Computed values

Calculations on STeW in P63mc with r2SCAN+D3(BJ) yield a formation energy of -0.47 eV per atom.
Calculations on Al4AsInP4 in I-4 with MACE-MPA-0 (machine-learned potential) yield a formation energy of -0.52 eV per atom.
With SOGGA, we obtain for N3OZr4 in Cmmm a formation energy of -2.13 eV per atom.
Calculations on Se4WZr in Cmm2 with HSE (remark: doubtful: it includes the strain energy of another functional's geometry) yield a formation energy of -0.88 eV per atom.
Calculations on Cs2NbS4V in P-6m2 with TM yield a formation energy of -1.10 eV per atom.
Calculations on CrTi5MoN7 in R3m with BEEF-vdW (remark: doubtful: it includes the strain energy of another functional's geometry) yield a formation energy of -1.24 eV per atom.
Calculations on MnNbRh2 in P4/mmm with SevenNet-l3i5 (machine-learned potential) (remark: doubtful: it relaxed to a cell whose proportions differ from the given one's by over 8%) yield a formation energy of -0.33 eV per atom.
With RPA@r2SCAN, we obtain for GaBN2 in R3m a formation energy of -0.54 eV per atom.
Calculations on In2Al3N3P2 in R3m with GGA-PBEsol yield a formation energy of -0.41 eV per atom.
Calculations on PbSnTe2 in Amm2 with r2SCAN+rVV10 yield a formation energy of -0.35 eV per atom.
Calculations on CaMgSb2 in I4/mmm with optB88-vdW (remark: doubtful: it includes the strain energy of another functional's geometry) yield a formation energy of -0.70 eV per atom.
With PET-OMat-S (machine-learned potential), we obtain for Ti3MoCo2 in P-3m1 a formation energy of -0.33 eV per atom.
With rev-vdW-DF2, we obtain for Sr3SiH2 in Cmcm (remark: doubtful: it includes the strain energy of another functional's geometry) a formation energy of -0.46 eV per atom.
With SevenNet-l3i5 (machine-learned potential), we obtain for LuScH4F2 in I4/mmm a formation energy of -1.51 eV per atom.
Calculations on KLi3Ta4O12 in Im-3 with LDA (remark: doubtful: it includes the strain energy of another functional's geometry) yield a formation energy of -3.05 eV per atom.
Calculations on Lu5CSe4 in I4/m with BLYP yield a formation energy of -1.48 eV per atom.
With GGA-PBEsol, we obtain for CoPS in Pmn21 a formation energy of -0.71 eV per atom.
Calculations on RbNaPb2Sb2 in P3m1 with PET-OMat-S (machine-learned potential) yield a formation energy of -0.24 eV per atom.
With PET-OMAD-S (machine-learned potential), we obtain for ordered Cd0.6Zn0.4Te in I-4m2 a formation energy of -0.38 eV per atom.
Calculations on Al6Cu5 in Immm with r2SCAN+rVV10 yield a formation energy of -0.18 eV per atom.
With GGA-PBEsol, we obtain for As2Bi2Hf3Ti in P-3m1 (P-3m1 order with 50% unlike pairs) a formation energy of -0.67 eV per atom.
With GGA-PBEsol, we obtain for STi2Zr in Cmcm a formation energy of -1.01 eV per atom.
Calculations on As2BaMg2O8 in R-3 with WC (remark: doubtful: it includes the strain energy of another functional's geometry) yield a formation energy of -2.14 eV per atom.
Calculations on CoIr4Ta3 in P4/mmm with GGA-PBEsol yield a formation energy of -0.40 eV per atom.
With HSE, we obtain for AsMgP in Pna21 a formation energy of -0.40 eV per atom.
Calculations on SSe4Te5Zr5 in P3m1 with HSE (remark: doubtful: it includes the strain energy of another functional's geometry) yield a formation energy of -1.31 eV per atom.
Calculations on Al3Nb2Ni in P63/mmc with r2SCAN-L (remark: doubtful: it includes the strain energy of another functional's geometry) yield a formation energy of -0.57 eV per atom.
With MACE-MPA-0 (machine-learned potential), we obtain for As4Mg2Sr3 in C2/m a formation energy of -0.98 eV per atom.
Calculations on CoNb3Zr in R3m with LDA (remark: doubtful: it includes the strain energy of another functional's geometry) yield a formation energy of 0.07 eV per atom.
With GGA-PBEsol, we obtain for ordered TaW0.5Mo2.5 in I4/mmm a formation energy of -0.13 eV per atom.
With r²SCAN, we obtain for Al6Ta3V2 in Cmmm a formation energy of -0.19 eV per atom.
With OFR2, we obtain for AlFe3Mn2 in P4/mmm (remark: doubtful: it includes the strain energy of another functional's geometry) a formation energy of -0.08 eV per atom.